DFT results

- tetragonal Pd5PbSe2 [#139], (001) face, slab: large: r2SCAN OH adsorption energy using the regularized-restored SCAN (r²SCAN) functional 1.69 eV, OOH adsorption energy using the regularized-restored SCAN (r²SCAN) functional 4.87 eV, r2SCAN adsorption energy difference (OH minus OOH) -3.177 eV